Calculated properties

When electron carriers in Na3B3O4(OH)4 (Cc) is calculated with r2SCAN + spin-orbit coupling, the Seebeck coefficient at 300 K (doping 1e+18 per cm³) is -417 μV/K, the Seebeck coefficient at 300 K (doping 1e+19 per cm³) is -225 μV/K and the Seebeck coefficient at 300 K (doping 1e+20 per cm³) is -75 μV/K.
We ran r²SCAN on CuZn2F8 (C2/m) and found that its mean on site force constant (Cu) is 423 N/m, its mean on site force constant (Zn) is 202 N/m and its mean on site force constant (F) is 112 N/m.